{"formula": "hexacoordinate site on the (01-12) face of GaF3", "case": "reaction Ga(OCH3)2* + F* + CH3OH(g) → Ga(OCH3)3* + HF(g) at a top Ga atom (originally bonded to 6 F), 2.01 nm² cell", "xc": "RPBE//r²SCAN+rVV10", "remark": "not checked against measurements; a state may be metastable", "reaction energy of the ligand uptake step [eV]": 0.83}
{"formula": "LaCl3(10-10) surface", "case": "reaction La(CF3COO)2* + Cl* + CF3COOH(g) → La(CF3COO)3* + HCl(g) at a top La atom (originally bonded to 8 Cl), 1.96 nm² cell", "xc": "ωB97M-V//r²SCAN+rVV10", "remark": "not checked against measurements", "reaction energy of the ligand uptake step [eV]": -0.20}
{"formula": "fluorinated monoclinic ZrO2(-111), with 18.0 F per nm²", "case": "reaction Zr(OCH3)2* + F* + CH3OH(g) → Zr(OCH3)3* + HF(g) at a top Zr atom (originally bonded to 6 F; already out on the surface, 6.4 Å from its lattice site), in a rebuilt form of the surface, 1.33 nm² cell", "xc": "ωB97M-V//r²SCAN+rVV10", "remark": "not checked against measurements; includes a rearrangement of the surface; the surface has many rebuilt forms, and lower ones may exist; the surface is metastable, as it has a lower form", "reaction energy of the ligand uptake step [eV]": 0.22}
{"formula": "ZnF2(110)", "case": "reaction Zn(CF3COO)* + F* + CF3COOH(g) → Zn(CF3COO)2* + HF(g) at a top Zn atom (originally bonded to 5 F), 1.65 nm² cell", "xc": "ωB97M-V//r²SCAN+rVV10", "remark": "not checked against measurements; a state may be metastable", "reaction energy of the ligand uptake step [eV]": -0.08}
{"formula": "hexacoordinate site on the (100) face of ScF3", "case": "reaction Sc(Me2amd)2* + F* + H(Me2amd)(g) → Sc(Me2amd)3* + HF(g) (Me2amd = N,N'-dimethylacetamidinate) at a top Sc atom (originally bonded to 6 F), 1.62 nm² cell", "xc": "r²SCAN+rVV10", "remark": "not checked against measurements; a state may be metastable", "reaction energy of the ligand uptake step [eV]": 1.49}
{"formula": "a-ZrF4", "case": "reaction ZrH3* + F* + H2(g) → ZrH4* + HF(g) at a top Zr atom (originally bonded to 6 F), 1.39 nm² cell", "xc": "RPBE//r²SCAN+rVV10", "remark": "not checked against measurements; one site of one small amorphous model", "reaction energy of the ligand uptake step [eV]": 2.01}
{"formula": "SnF4(001) surface", "case": "reaction Sn* + en(g) → Sn(en)* (en = ethylenediamine) at a top Sn atom (originally bonded to 6 F), 1.65 nm² cell", "xc": "rev-vdW-DF2//r²SCAN+rVV10", "remark": "not checked against measurements", "reaction energy of the ligand uptake step [eV]": -2.73}
{"formula": "SrF2(111) surface", "case": "reaction Sr(OCH3)* + F* + CH3OH(g) → Sr(OCH3)2* + HF(g) at a top Sr atom (originally bonded to 7 F), 1.29 nm² cell", "xc": "HSE06-D3(BJ)//r²SCAN+rVV10", "remark": "not checked against measurements", "reaction energy of the ligand uptake step [eV]": 0.80}
{"formula": "HfF4(100) surface", "case": "reaction Hf(CF3COO)3* + F* + CF3COOH(g) → Hf(CF3COO)4* + HF(g) at a top Hf atom (originally bonded to 6 F), 1.52 nm² cell", "xc": "rev-vdW-DF2//r²SCAN+rVV10", "remark": "not checked against measurements; a state may be metastable", "reaction energy of the ligand uptake step [eV]": 1.00}
{"formula": "MnCl2(10-14) surface", "case": "reaction Mn* + Cl* + HNMe2(g) → Mn(NMe2)* + HCl(g) at a top Mn atom (originally bonded to 5 Cl), 1.58 nm² cell", "xc": "RPBE//r²SCAN+rVV10", "remark": "not checked against measurements", "reaction energy of the ligand uptake step [eV]": 1.25}
{"formula": "α-AlF3(01-12), six-coordinated site", "case": "reaction Al(C2H5)* + F* + Zn(C2H5)2(g) → Al(C2H5)2* + ZnF(C2H5)(g) at a top Al atom (originally bonded to 6 F), 1.92 nm² cell", "xc": "r²SCAN+rVV10", "remark": "not checked against measurements; a state may be metastable", "reaction energy of the ligand uptake step [eV]": 2.16}